First-principles data

HfO2 on SiO2 (both amorphous), Hf atom (bonded to 7 O at 2.04 to 2.33 Å; 3.3 Å from the defect's centre; 0.2 Å into the amorphous HfO2 from the interface) at interstitial O (charge 0; 2.2 Å into the amorphous SiO2 from the interface) in a stack / PBEsol ΔSCF on HSE06 geometries (remark: atoms' shifts narrowly missed their lab check; one small model of the interface; the frozen core made Hf's shifts 21% too large in test molecules) / ΔEB(Hf 4f) relative to the same atom in the defect-free system: 0.11 eV / Hf 4f binding-energy shift excluding final-state screening, vs. the same atom with no defect: 0.14 eV / Hf 4f chemical shift due to final-state effects, relative to the same atom in the defect-free system: -0.03 eV